First-principles data

| Crystal | System | Theory | Remark | Result |
|---|---|---|---|---|
| rupture of the Si–N linkage upon NH2O⁻ attack on Si(NHSiH3)3–NH2 (a molecular model of silicon nitride) in aqueous media | with 3 extra explicit water molecules and 1 M etchant, via an associative route | r2SCAN-D4/SMD//B3LYP-D4 | this method missed its lab check | Int3 adduct free energy vs. free reactants (25 °C) 27.4 kJ/mol; ΔG‡ of TS4 (Si–N bond scission) measured from the separated reactants at 25 °C 30.3 kJ/mol |
| Si-N bond breaking by 2 HF (aqueous, Si3N4 cluster model Si(NH2)2(OH)-N(SiH3)2) | 1 M pre-complexed etchant, +3 explicit H2O, associative route | r2SCAN-D4/SMD//B3LYP-D4 | this method missed its lab check | Int3 adduct free energy vs. free reactants (25 °C) -110.6 kJ/mol; Gibbs energy ΔG of the 2-fold H-transfer transition state TS4 referenced to the separate reactants at 25 °C -52.2 kJ/mol; Gibbs free energy of the fourth intermediate (adduct) relative to the separated reactants at 25 °C -50.7 kJ/mol; free energy of the fifth transition state (hydrogen transfer) with respect to the isolated reactants at 25 °C -42.5 kJ/mol; ΔG(INT5, adduct) at 25 °C relative to separated reactants -45.0 kJ/mol; ΔG(TS6, Si–N cleavage) vs. separated reactants at 25 °C -43.0 kJ/mol |